Simulation summary

Task: estimate the r²SCAN result for an O atom (bonded to 1 In, 1 Ga and 1 Zn; 3.06 Å from the defect) at an O vacancy (charge +2; the missing O was bonded to 2 In and 1 Zn; nearest metals Zn at 2.8 Å, In at 2.9 Å, Zn at 3.2 Å, In at 3.3 Å and Ga at 3.6 Å) in amorphous InGaZnO4 of low density (5.53 g/cm³) (remark: such values missed their lab check; a learned potential made the glass).
Answer: quadrupole coupling C_Q of ¹⁷O 5.12 MHz and field-gradient asymmetry η 0.33

Task: estimate the r²SCAN result for an O atom (bonded to 2 In and 2 Ga; 3.70 Å from the defect) at interstitial H (charge -1; as H on metal; nearest metals Ga at 1.8 Å, In at 2.0 Å, In at 2.7 Å, In at 3.1 Å and In at 3.4 Å) in In-Ga-O in the amorphous phase (In:Ga at. ratio 1:1) (remark: such values missed their lab check; a learned potential made the glass; usually not the lowest form at this charge; includes a lasting rearrangement of the glass).
Answer: quadrupole coupling C_Q of ¹⁷O 2.45 MHz and field-gradient asymmetry η 0.49

Task: estimate the LAK on r2SCAN geometries result for an O atom (bonded to 2 In and 1 Ga; 3.76 Å from the defect) at an O vacancy (charge 0; the missing O was bonded to 1 In and 2 Ga; nearest metals Ga at 1.4 Å, In at 1.9 Å, Ga at 2.0 Å, In at 3.5 Å and In at 3.6 Å) in In-Ga-Zn oxide (amorphous, 4:1:1 metal atomic ratio) (remark: such values missed their lab check; a learned potential made the glass).
Answer: quadrupole coupling C_Q of ¹⁷O 4.64 MHz

Q: What does HSE06 on r2SCAN geometries give for an O atom (bonded to 4 Zn at 1.91 to 2.01 Å) in In-Ga-Zn oxide (amorphous, 1:3:2 metal atomic ratio) (defect-free, quenched sample 5) (remark: such values missed their lab check; a learned potential made the glass)?
A: The quadrupole coupling C_Q of ¹⁷O is 1.98 MHz.

Task: estimate the r²SCAN result for an O atom (bonded to 2 Ga and 1 Zn; 3.11 Å from the defect) at an O vacancy (charge 0; the missing O was bonded to 1 In and 2 Ga; nearest metals Ga at 1.5 Å, Ga at 1.6 Å, In at 2.3 Å, Zn at 3.1 Å and Ga at 3.4 Å) in In-Ga-Zn oxide (amorphous, 1:1:2 metal atomic ratio) (remark: such values missed their lab check; a learned potential made the glass).
Answer: quadrupole coupling C_Q of ¹⁷O 3.80 MHz and field-gradient asymmetry η 0.74

Task: estimate the LAK on r2SCAN geometries result for an O atom (of a hydroxyl; neighbours Zn at 2.01 Å (which has 5 O), In at 2.25 Å (4 O); H at 0.981 Å; 0.98 Å from the defect) at interstitial H (charge -1; as a hydroxyl; nearest metals Zn at 2.4 Å, Zn at 2.4 Å, Zn at 2.6 Å, In at 2.9 Å and In at 3.0 Å) in In-Ga-Zn oxide (amorphous, 2:1:2 metal atomic ratio) (remark: such values missed their lab check; a learned potential made the glass; it may ionize in a larger cell; metals trap two of the electrons, and in HSE06 such forms are almost never as stable as charge +1; includes a lasting rearrangement of the glass; the sign means little, as η is near 1).
Answer: quadrupole coupling C_Q of ¹⁷O -5.97 MHz and field-gradient asymmetry η 0.85

Task: estimate the LAK on r2SCAN geometries result for an O atom (bonded to 4 In; 3.28 Å from the defect) at an O vacancy holding one H (charge +1; as H on metal; the missing O was bonded to 3 In; nearest metals In at 1.6 Å, In at 2.2 Å, In at 2.4 Å, In at 3.1 Å and In at 3.8 Å) in a-In₂O₃ (remark: such values missed their lab check; a learned potential made the glass; includes a lasting rearrangement of the glass).
Answer: quadrupole coupling C_Q of ¹⁷O -2.36 MHz

Task: estimate the r²SCAN result for an O atom (bonded to 1 In and 2 Ga at 1.93 to 2.13 Å) in In-Ga-O in the amorphous phase (In:Ga at. ratio 3:1) (defect-free, quenched sample 1) (remark: such values missed their lab check; a learned potential made the glass).
Answer: quadrupole coupling C_Q of ¹⁷O 5.32 MHz and field-gradient asymmetry η 0.61